Computed values

* mixed-dimer (2×4) reconstruction of clean GaP(001), reaction Ga(C2H5)3(g) → Ga(C2H5)2* + C2H5* (dissociative adsorption; Ga(C2H5)2 goes to the P atom and C2H5 to the Ga atom) at the two atoms of one dimer (bare Ga and bare P), 2.36 nm² slab cell: r2SCAN+rVV10 net charge of the reacting P atom from Bader analysis of the transition state -0.92 e, net charge of the reacting C atom from Bader analysis of the transition state -0.47 e